formula & symmetry & case & functional & remark & result \\
\hline
ordered Hf$_{0.5}$Zr$_{0.5}$O$_2$ & Pc, no. 7 & defect pair of the oxygen vacancy and a silicon-for-hafnium substitution, 2Hf+1Zr-coordinated O site (mean 2.11 Å), net spin polarization 0 μB in the 0 charge state and 1 μB in the -1 charge state, -1 state taken in its metastable configuration & HSE06 & it has rearranged away from the named sites; the host also self-traps holes; such energies were too low in their lab check & vertical emission energy if radiative (hole capture at charge -1) 4.18 eV \\
Si (silicon) & - & defect pair of substitutional selenium and substitutional gold, net magnetization 2 μB (q = +1), 1 μB (q = 0) & DD-r2SCAN & the spin is unsure; such values missed their lab check & vertical emission energy if radiative (electron capture at charge +1) 0.49 eV; vertical photoionization energy (electron release from charge 0) 0.80 eV; vertical emission energy if radiative (hole capture at charge 0) 0.35 eV; vertical photoionization energy (hole release from charge +1) 0.66 eV \\
monoclinic ZrO2 & P21/c & Pb on Zr's site, net spin 0 μB at charge 0 and 1 μB at charge -1 & r²SCAN & one charge is never the lowest (negative U); such energies were too low in their lab check & vertical emission energy if radiative (electron capture at charge 0) 0.66 eV; vertical photoionization energy (electron release from charge -1) 2.68 eV \\
α-Al2O3 & R-3c & interstitial W, net spin 0 μB at charge +4 and 1 μB at charge +3 & DD-r2SCAN & the same atoms are lower as another defect; a lower electronic state was found; one charge is never the lowest (negative U); the spin is unsure; it has rearranged away from the named sites; such values missed their lab check & vertical emission energy if radiative (electron capture at charge +4) 4.91 eV; vertical photoionization energy (electron release from charge +3) 7.50 eV; vertical emission energy if radiative (hole capture at charge +3) 2.65 eV; vertical photoionization energy (hole release from charge +4) 5.23 eV \\